## the aqueous cleavage of the Si-Cl bond of SiCl2(OH)-Cl by water (helped by HF), 3 further explicit waters, etchant at 1 mol/L, associative path
LC-ωPBE-D3(BJ)/SMD//B3LYP-D4 results
remark: this method missed its lab check
Gibbs free energy barrier at 25 °C (largest rise from the reactants or any preceding minimum, including off-path minima): 51.9 kJ/mol
log₁₀(k_TST/s⁻¹) per bond (25 °C, [etchant] = 1 M): 3.7

## amorphous Al2O3 with 7.2 OH/nm², inhibitor layer of pivalic acid (bound by tBuCOOH + OH* → C5H9O2* + H2O), A = 1.11 nm² per cell
optB88-vdW//r2SCAN+rVV10 results
remark: r2SCAN+rVV10 missed its lab check on layers' densities and losses; one patch of a glass that a learned potential made; the slab has a lower form
reaction energy per additional molecule on increasing the coverage from 0 to 0.9 nm⁻²: -1.00 eV
reaction energy per additional molecule on increasing the coverage from 0.9 to 1.8 nm⁻²: -0.81 eV
reaction energy per additional molecule on increasing the coverage from 1.8 to 2.7 nm⁻²: -0.57 eV
reaction energy per additional molecule on increasing the coverage from 2.7 to 3.6 nm⁻²: -0.32 eV
reaction energy per additional molecule on increasing the coverage from 3.6 to 4.5 nm⁻²: 2.11 eV

## monoclinic zirconia [P21/c], Pb at the Zr position (Pb_Zr), charge -2, atom: Pb with 7 O at 2.26 to 2.56 Å, part of the defect
r2SCAN ΔSCF results
remark: such values missed their lab check, which had only other elements; the frozen core may make Pb's shifts too large
ΔEB(Pb 4f) relative to Pb_Zr (q = 0): -1.59 eV
initial-state contribution to the Pb 4f core-level shift relative to substitutional Pb on the Zr site in charge state 0: -1.83 eV
Pb 4f XPS shift due to final-state effects (referenced to lead substituting for zirconium in the 0 charge state): 0.24 eV

## tetragonal (P42/nmc) Hf0.5Zr0.5O2 with La on 3.12% of the cation sites and Ta on 3.12% of the cation sites, stress-free, one quasi-random Hf15Zr15LaTaO64 cell
PBEsol results
remark: not checked against measurements
pseudocubic short-axis length: 5.072 angstrom
intermediate pseudocubic lattice parameter: 5.077 angstrom
length of the longest pseudocubic cell edge: 5.195 angstrom

## the first transition state in the aqueous cleavage of the Si-N bond of Si(NHSiH3)2F-NHSiH3 (a cluster model of silicon nitride) by NH2O⁻, 3 further explicit waters, etchant at 1 mol/L, associative path; at this point: Si-O forms
ωB97M-V/SMD//B3LYP-D4 results
remark: the vibrations don't confirm a saddle
Wiberg index of the scissile Si–N bond to the leaving group: 0.80
q_IAO(central Si): 1.83 e
IAO charge on the leaving N: -1.19 e
Wiberg bond order of the Si–O bond being formed: 0.06

## cubic AlN (100) slab model (rock salt, Fm-3m, 6 cation layers, no substrate), before adsorption
one-shot HSE06 on r2SCAN+rVV10 orbitals and geometries results
remark: not checked against measurements
surface energy γ (mean of both faces): 1.49 J m-2
energy difference ΔE relative to the bulk P63mc wurtzite polymorph: 565.9 meV per cation
energy of the crystal that it was cut from relative to the bulk wurtzite (P63mc) phase: 314.4 meV per cation

## bond cleavage in isolated WF2(NH2)⁻ giving WF2⁻ + NH2
ωB97M-V//ωB97X-D3(BJ) results
remark: not checked against measurements; a ground state's spin is unsure
energy of dissociation at 0 K: 3.48 eV

## hydrogen-terminated 4H-SiC(000-1) surface, reaction SiH2Cl2(g) + H* → SiH2Cl* + HCl(g) (exchange with a surface group; the two bonds swap partners) at a surface C atom, in-plane supercell area of 0.98 nm²
HSE06-D3(BJ)//r2SCAN+rVV10 with a CCSD(T) cluster correction results
remark: not checked against measurements
Ea (from the adsorbed state): 2.65 eV
relative energy of the TS (separated reactants = 0): 2.28 eV
transition-state energy relative to the adsorbed products: 2.25 eV
effective activation barrier E_eff (maximum height of any state above any preceding state, desorption included): 2.65 eV

## cleavage of the Si–O bond by aqueous NH2O⁻ in the Si(OSiH3)2F-OSiH3 cluster model of SiO2, 3 additional explicit water molecules, 1 M etchant, associative mechanism
ωB97M-V/C-PCM//B3LYP-D4 results
remark: this method missed its lab check; the change with temperature is unreliable
log₁₀(k_TST/s⁻¹) per bond (80 °C, [etchant] = 1 M): 2.8

## gas-phase reaction WOF4(PMe3) → WOF4 + PMe3
a collision-limit estimate on ωB97M(2)//PBE0-D3(BJ) results
remark: not checked against measurements
upper-bound log10 k(p→∞) at 200 °C, with k in s⁻¹: 6.6
upper-bound log10 k(p→∞) at 300 °C, with k in s⁻¹: 8.5
upper-bound log10 k(p→∞) at 400 °C, with k in s⁻¹: 9.8

## CH3C(ads) → CH2C(ads) + H(ads) on the Rh(111) surface
optB88-vdW//rev-vdW-DF2 results
remark: not checked against measurements
ΔE of reaction with adsorbates at infinite separation: 0.30 eV

## O interstitial in amorphous In-Ga-Zn-O (In:Ga:Zn = 2:1:3), at a site where it rests at charge 0 as a peroxide ion, with O bonded to In at 2.16 Å, In at 2.25 Å, In at 2.29 Å, and O bonded to Zn at 2.07 Å, Zn at 2.10 Å, Fermi level at the conduction band minimum, against ½O2
DD-PBE0 results
remark: a learned potential made the glass; not checked against measurements, and a related check on crystals missed; one site in one model; includes a lasting rearrangement of the glass
energy required to form the defect in charge state -2: -1.24 eV

## a-InGaZnO (In:Ga:Zn = 5:1:6), O atom (bonded to 3 In and 1 Ga at 1.87 to 2.61 Å), quenched structure 1, no defects
r2SCAN with semicore states results
remark: such values missed their lab check; a learned potential made the glass
NQCC C_Q for ¹⁷O: 3.40 MHz

## hydroxylated monoclinic HfO2(001) surface bearing 7.6 bridging OH/nm², after 7.6 OH/nm² were substituted by Cl, surface area of 1.05 nm² per cell
r2SCAN+rVV10 results
nbb,broken per simulation cell: 0.0

## gas-phase reaction AlMe2(NHiPr) → AlMe2 + NHiPr
ωB97M(2)//PBE0-D3(BJ) results
remark: not checked against measurements
bond dissociation enthalpy at 298 K: 436.4 kJ/mol

## the gas-phase reaction SnH3(nPr) → SnH3 + nPr
a collision-limit estimate on CCSD(T)//PBE0-D3(BJ) results
remark: not checked against measurements
upper-bound log10 k(p→∞) at 200 °C, with k in s⁻¹: -11.5
upper-bound log10 k(p→∞) at 300 °C, with k in s⁻¹: -6.2
upper-bound log10 k(p→∞) at 400 °C, with k in s⁻¹: -2.5

## one Ag atom on free-standing monolayer h-BN with a single B vacancy, at 6% biaxial tension, adsorption minimum, periodically repeated 71-atom sheet
r2SCAN+rVV10 results
highest occupied level relative to vacuum on the atom side: -5.99 eV
ε_LUMO relative to E_vac on the atom's side: -4.55 eV

## gas-phase dissociation TeCl(NEtMe) → Te(NEtMe) + Cl
r2SCAN-D4//ωB97X-D3(BJ) results
remark: not checked against measurements
BDE at 0 K: 2.73 eV

## BBr + Br⁺ + 2e⁻ channel in the electron ionization of gas-phase BBr2
B2GP-PLYP-D3(BJ)//ωB97X-D3(BJ) results
remark: not checked against measurements
thermodynamic threshold energy at 0 K: 14.53 eV

## zinc-blende boron phosphide, C at the B position (C_B), charge state q = 0, spin S = 1/2, defect density 1×10²⁰ cm⁻³
r2SCAN + T-matrix and Boltzmann transport results
remark: this method missed its lab check; leaves out scattering by the defect's spin or reorientation; sensitive to a small gap between the defect's levels
average defect scattering rate of 1.5 THz phonons from the force-constant difference alone: 0.0077 ns⁻¹
average defect scattering rate of 2 THz phonons from the force-constant difference alone: 0.025 ns⁻¹
average defect scattering rate of 3 THz phonons from the force-constant difference alone: 0.13 ns⁻¹
average defect scattering rate of 4 THz phonons from the force-constant difference alone: 0.43 ns⁻¹
average defect scattering rate of 6 THz phonons from the force-constant difference alone: 3.0 ns⁻¹
average defect scattering rate of 8 THz phonons from the force-constant difference alone: 9.8 ns⁻¹

## polar orthorhombic (Pca21) ZrO2 with Al on 6.25% of the cation sites and compensating vacancies on 1.56% of the O sites, (001) film with εxx = εyy = 0% in the film plane, one Zr30Al2O63 SQS supercell, homogeneous reversal, former spacer layers carrying the polarization afterwards and former polar layers acting as spacers
r2SCAN+rVV10 results
volume per cation at the transition state: 33.65 Å^3
theoretical band gap (at the transition state): 4.00 eV

## HCOOH* → COOH* + H* on EtCp-precovered Ru(0001) (1.3 EtCp/nm²), in-plane cell area 1.59 nm²
harmonic transition-state theory on r2SCAN+rVV10//rev-vdW-DF2 results
remark: the same calculation in rev-vdW-DF2 missed its lab check on clean surfaces' barriers
log10 k_fwd (s⁻¹) at 200 °C: 13.0
log10 k_fwd (s⁻¹) at 300 °C: 13.1
log10 k_fwd (s⁻¹) at 400 °C: 13.1
log₁₀(k_−1/s⁻¹), reverse step, per site with θ = 1 for each reacting adsorbate, T = 300 °C: 3.2

## the gas-phase dissociative ionization e⁻ + TaCl4(NMe2) → TaCl4 + NMe2⁺ + 2 e⁻
ωB97M-V//ωB97X-D3(BJ) results
remark: not checked against measurements; a ground state's spin is unsure; the ion is taken intact, though it has a lower isomer
thermodynamic threshold energy at 0 K: 11.96 eV

## α-cristobalite SiO2(101) with 4.9 single silanols per nm², band of the antisymmetric deformation of CH3 bonded to O (4 modes per cell) at the reacting site after the step O-H* + SiPh(OMe)3 → O-SiPh(OMe)2* + MeOH, 1.6 nm² cell
rev-vdW-DF2 results
remark: such values missed their lab check in r2SCAN+rVV10; the product may have lower forms
ω_harm (intensity-weighted mean): 1440 cm⁻¹